Simulation summary

* SrCaMgAl7 [P-4m2], at 4 GPa: r2SCAN meta-GGA unit cell dimension a 4.295 Å, lattice constant c 22.57 Å, density 2.719 g/cm³, ⟨dNN⟩ 2.727 Å, d_min(Ca–first shell) 3.270 Å, maximum first-shell Ca–neighbour separation r_max 3.586 Å
* Sc7BiO4S8 [I4mm]: r2SCAN meta-GGA unit cell dimension a 5.212 Å, lattice constant c 26.30 Å, density 3.923 g/cm³, ⟨dNN⟩ 2.310 Å
* ZrZnPbAl [Pmmm]: r2SCAN meta-GGA unit cell dimension a 4.182 Å, cell parameter along the b axis 4.191 Å, lattice constant c 4.483 Å, density 8.259 g/cm³, ⟨dNN⟩ 2.960 Å, d_min(Pb–first shell) 2.960 Å
* Na5HF4 [C2/m], +1% biaxial strain in the (010) plane: HSE06 hybrid DFT unit cell dimension a 11.06 Å, cell parameter along the b axis 3.284 Å, lattice constant c 8.169 Å, density 2.469 g/cm³, ⟨dNN⟩ 2.330 Å, d_min(Na–first shell) 2.319 Å
* SrScAgTe3 [Cmcm]: DFT (PBEsol) unit cell dimension a 4.273 Å, cell parameter along the b axis 14.28 Å, lattice constant c 10.94 Å, density 6.202 g/cm³, ⟨dNN⟩ 2.863 Å
* MnFePtNi [Pmmm], P = 4.5 GPa: DFT (PBEsol) unit cell dimension a 3.616 Å, cell parameter along the b axis 3.637 Å, lattice constant c 3.673 Å, density 12.54 g/cm³, ⟨dNN⟩ 2.564 Å, d_min(Pt–first shell) 2.564 Å
* Al2SeSCl2 [Pm], +1.2% strain applied along the [010] axis: HSE06+D3 unit cell dimension a 6.398 Å, cell parameter along the b axis 3.748 Å, lattice constant c 6.384 Å, density 2.559 g/cm³, ⟨dNN⟩ 2.173 Å, d_min(S–first shell) 2.296 Å
* LiYBr4 [P2/m], +2% uniaxial strain along [010]: HSE06+D3 unit cell dimension a 6.745 Å, cell parameter along the b axis 4.155 Å, lattice constant c 6.875 Å, density 3.753 g/cm³, ⟨dNN⟩ 2.768 Å, d_min(Y–first shell) 2.735 Å
* Cs2MgZnAg2S4 [C222]: HSE06 hybrid DFT unit cell dimension a 6.149 Å, cell parameter along the b axis 14.17 Å, lattice constant c 6.361 Å, density 4.192 g/cm³, ⟨dNN⟩ 2.630 Å
* LaFI2 [R3m]: HSE06+D3 unit cell dimension a 4.284 Å, lattice constant c 24.14 Å, density 5.346 g/cm³, ⟨dNN⟩ 2.896 Å
* NiCo6Ge [P-6m2], (0001) plane strained biaxially by -1.5%: DFT (PBEsol) unit cell dimension a 4.885 Å, lattice constant c 4.053 Å, density 9.614 g/cm³, ⟨dNN⟩ 2.428 Å, d_min(Co–first shell) 2.417 Å, maximum first-shell Co–neighbour separation r_max 2.477 Å
* WTeO6 [Cmmm]: r2SCAN meta-GGA unit cell dimension a 7.312 Å, cell parameter along the b axis 12.68 Å, lattice constant c 7.567 Å, density 5.787 g/cm³, ⟨dNN⟩ 1.892 Å